Calculated properties

According to r²SCAN, B in Pt at 800 K has an E_seg at the most stable site of -1.16 eV and a change in crystal volume due to one solute atom of 9.26 Å³.